DFT results

formula	symmetry	experiment	functional	remark	result
Ba$_3$Ta$_4$TcO$_{15}$	P4/mbm	-	DFT-HSE06	-	calculated smallest direct band-gap energy E$_g$,dir 2.08 eV; density 7.78 g/cc; decomposition energy ΔE$_d$ (compound minus competing phases) 26 meV/atom
Cs$_3$MgInSn$_3$	Pmn2$_1$	-	DFT-HSE06	-	calculated smallest direct band-gap energy E$_g$,dir 1.08 eV; calculated electronic band gap E$_g$ with SOC included 0.78 eV
clinoenstatite (MgSiO$_3$)	P2$_1$/c	MgSiO3 (enstatite, Pbca): band gap = 8.8 eV (300 K, normal-incidence specular reflectance)	DFT-r2SCAN	-	calculated smallest direct band-gap energy E$_g$,dir 5.64 eV
MoB2O6	Pmn21	-	DFT-HSE06	-	calculated smallest direct band-gap energy E$_g$,dir 4.51 eV
CrMoF7	P21/c	-	r2SCAN+U+rVV10	-	calculated smallest direct band-gap energy E$_g$,dir 2.36 eV
Ba$_2$AgTaO$_5$	P2$_1$/m	-	DFT-r2SCAN	-	calculated smallest direct band-gap energy E$_g$,dir 2.50 eV
SrMgPF	R$\bar{3}$m	-	DFT-r2SCAN	-	calculated smallest direct band-gap energy E$_g$,dir 2.53 eV
Sm$_2$O$_3$	R$\bar{3}$c	Sm2O3 (cubic, Ia-3): band gap = 5.0 eV	r2SCANh	4f levels left out	calculated smallest direct band-gap energy E$_g$,dir 5.61 eV
FeMoO3	C2/m	-	DFT-HSE06	-	calculated smallest direct band-gap energy E$_g$,dir 1.06 eV; density 5.72 g/cc
RbKAuBi	Ama2	-	DFT-HSE06	-	calculated smallest direct band-gap energy E$_g$,dir 1.60 eV; calculated electronic band gap E$_g$ with SOC included 1.34 eV
CsSrI$_3$	Pnma	-	DFT-r2SCAN	-	calculated smallest direct band-gap energy E$_g$,dir 4.24 eV
Ta$_2$NiO$_4$Se$_2$	Cmmm	-	r2SCAN+rVV10	-	calculated smallest direct band-gap energy E$_g$,dir 0.35 eV